DFT results

Crystal; Case; Theory; Remark; Initial-state O 1s binding-energy shift (relative to its element's mean in the defect-free film) [eV]; Initial-state O 1s binding-energy shift (relative to the same atom without the defect) [eV]
low-density amorphous structure of InGaZnO4 at 5.24 grams per cubic centimetre; "O atom (bonded to 1 In and 2 Ga; 3.50 Å from the defect) at interstitial H (charge -1; as H on metal; nearest metals Ga at 1.6 Å, Ga at 2.5 Å, In at 2.7 Å, Ga at 3.2 Å and Ga at 3.8 Å)"; r2SCAN; "not checked against measurements; a learned potential made the glass; usually not the lowest form at this charge; without the cell's charged background, about 0.2 eV higher per unit of positive charge; with the core hole its sign may differ"; 0.34; 0.01